DFT results

compound & space group & method & VBM spin splitting (r2SCAN) [meV] & conduction-band-edge spin splitting calculated with r²SCAN [meV] & linear spin-splitting coefficient at the conduction band minimum (r2SCAN) [eV Å] & Rashba-like share of the spin pattern at the bottom of the conduction band (r2SCAN meta-GGA) [%] & fraction of the CBM spin texture along a single axis (r2SCAN) [%] \\
\hline
PbLa3BiO8S3 & #9 & r²SCAN with spin-orbit coupling & 35 & 473 & 3.79 & 50 & 95 \\